Simulation summary

cyclo[C(CC)CHCH(O)CHCH]* → CHCHCH(O)CHCCC* on Ru(10-11) by harmonic transition-state theory on RPBE//rev-vdW-DF2 -> log10 of the rate constant of the forward reaction in s⁻¹ at 200 °C 2.3, log10 of the rate constant of the forward reaction in s⁻¹ at 300 °C 4.3, log10 of the rate constant of the forward reaction in s⁻¹ at 400 °C 5.7, log10(k<sub>rev</sub>/s⁻¹) at 300 °C 6.9
CH<sub>3</sub>CH<sub>2</sub>CH<sub>2</sub>CH<sub>2</sub>* dissociation to CH<sub>3</sub>CH<sub>2</sub>CH<sub>2</sub>CH* + H* at the (110) surface of molybdenum by harmonic transition-state theory on optB88-vdW//rev-vdW-DF2 (remark: the same calculation in rev-vdW-DF2 missed its lab check on barriers) -> log10 of the rate constant of the forward reaction in s⁻¹ at 200 °C 7.9, log10 of the rate constant of the forward reaction in s⁻¹ at 300 °C 8.8, log10 of the rate constant of the forward reaction in s⁻¹ at 400 °C 9.5, log10 of the reverse rate coefficient in s⁻¹ per surface site at 300 °C, for unit coverages of the reacting species 4.6
SiH(CH<sub>3</sub>)<sub>2</sub>* fragmentation step giving SiHCH<sub>3</sub>* + CH<sub>3</sub>* on an Ir(111) slab by harmonic transition-state theory on r2SCAN+rVV10//rev-vdW-DF2 (remark: the same calculation in rev-vdW-DF2 missed its lab check on barriers; the path may rise further; only an estimate, as no saddle converged; a reactant or product has no intact minimum; further bonds break past the saddle) -> log10 of the rate constant of the forward reaction in s⁻¹ at 200 °C 11.0, log10 of the rate constant of the forward reaction in s⁻¹ at 300 °C 11.2, log10 of the rate constant of the forward reaction in s⁻¹ at 400 °C 11.3
the reaction SiH2Cl2* → SiHCl2* + H* on Rh(211) by harmonic transition-state theory on RPBE//rev-vdW-DF2 (remark: it probably has a faster way to split; the saddle is mainly another motion than the bond's breaking; further bonds break past the saddle; the reactant is unbound in this method, so this means little) -> log10 of the rate constant of the forward reaction in s⁻¹ at 200 °C 10.4, log10 of the rate constant of the forward reaction in s⁻¹ at 300 °C 10.8, log10 of the rate constant of the forward reaction in s⁻¹ at 400 °C 11.1
reaction Ti(N(CH3)2)2Cl2* → Ti(N(CH3)2)2Cl* + Cl* on Si-terminated C54-TiSi2(111) by harmonic transition-state theory on r2SCAN+rVV10//rev-vdW-DF2 (remark: the same calculation in rev-vdW-DF2 missed its lab check on barriers) -> log10 of the rate constant of the forward reaction in s⁻¹ at 200 °C 3.0, log10 of the rate constant of the forward reaction in s⁻¹ at 300 °C 4.8, log10 of the rate constant of the forward reaction in s⁻¹ at 400 °C 6.0, log10 of the reverse rate coefficient in s⁻¹ per surface site at 300 °C, for unit coverages of the reacting species 8.5, log10 of the reaction probability per gas-surface collision at 300 °C -1.2